First-principles data

15R-carborundum, Ag substituting for Si (site 2 of 5), 1 of 20 replaced | r2SCAN | total spin magnetic moment of the cell: 1 Bohr magnetons | largest local magnetic moment (spin contribution): 0.196 Bohr magnetons